| formula | symmetry | method | formation energy [eV per atom] |
|---|---|---|---|
| Tl2CaPtO6 | P2_1/c, no. 14 | DFT (r2SCAN) | -1.3 |
| Y2Ru5InSi2 | P4/mbm, no. 127 | DFT (r2SCAN) | -0.6 |
| ScCu4P2 | P42/mnm | DFT (r2SCAN) | -0.5 |
| Li2ZnSe2 | P3m1, no. 156 | r2SCAN+rVV10 | -1.1 |
| Li2SrCaBi2 | P-3m1 | r2SCAN+rVV10 | -1.0 |
| KBa4Np3O12 | R-3, no. 148 | r2SCAN+U | -3.2 |
| Mo2CoIr | Pmm2 | DFT (r2SCAN) | -0.1 |
| TiAu3Zn5 | P6_3/mcm, no. 193 | DFT (r2SCAN) | -0.2 |
| La4Ag3Au2 | P-3m1, no. 164 | DFT (r2SCAN) | -0.5 |
| KAgZrSe3 | Cmcm, no. 63 | r2SCAN+rVV10 | -1.2 |
| Hf2FePdBi2 | I-42d, no. 122 | DFT (r2SCAN) | -0.3 |
| NaYb(CO3)2 | Pmc2_1, no. 26 | DFT (r2SCAN) | -2.1 |
| Sr2Ag3 | Immm, no. 71 | DFT (r2SCAN) | -0.3 |
| Ti5Mn24 | I-43m, no. 217 | DFT (r2SCAN) | 0.0 |
| Y8Co5 | P2_1/c, no. 14 | DFT (r2SCAN) | 0.0 |
| Co5RuTe12 | C2/m, no. 12 | r2SCAN+rVV10 | -0.1 |